First-principles data

Crystal & Theory & Remark & N-H bond length in the transition state (breaking bond) [Å] & Magnitude of the imaginary frequency at the transition state in the rigid-slab approximation [cm^-1] & Transition-state net Bader charge of the adsorbate [e] & ZPE correction to the forward barrier [eV] \\
\hline
Mo(NH$_3$)Cl$_2$* dissociation to Mo(NH$_2$)Cl$_2$* and H* on the Mo/N termination of β-Mo$_2$N(001) & rev-vdW-DF2 & a much lower path may exist & 1.34 & 1152 & -0.78 & -0.19 \\